Computed values

wurtzite AlN (P6_3mc, No. 186), interstitial O (O_i), charge state +1, 1 unpaired electron by DFT-r2SCAN → 2nd shortest O-N interatomic distance around O 2.50 Å, bond-stretching force constant between oxygen and its 2nd closest nitrogen atom 3.7 eV/Å²
zincblende BN, interstitial O (O_i), zero net charge by DFT-HSE06 (remark: from a small supercell, whose images affect the defect strongly) → nearest-neighbor O–N distance 1.30 Å, spring constant for stretching between oxygen and the closest nitrogen atom 57.3 eV/Å², O–B interatomic distance (2 closest B neighbours) 1.43 Å, k_stretch(O–B) for the 2 nearest B atoms 19.5 eV/Å²